[transition-state theory on r²SCAN+rVV10 (no better than guessing on published processes)] Cu(111) (bare) versus SiOCH, represented by methylated amorphous SiO2 with 2.8 Si–CH3 and 1.4 OH per nm², initial uptake of SiH2I2 after the inhibitor butanethiol (100 Pa; a layer with a one-molecule gap in each cell wherever it stays), p_precursor = 10 Pa (remark: this method missed its lab check on sticking probabilities; first steps on ideal surfaces, not a film's selectivity; one patch of a glass that a learned potential made; the limits are for a further step that takes 1 s or no time; the slab may have a lower form; this approach missed its lab check on selectivity): lower limit of log_10[R_uptake(Cu(111))/R_uptake(SiOCH)] at 250 °C = -2.0, upper limit of log10 of the uptake rate on Cu(111) over that on SiOCH at 250 °C = 9.4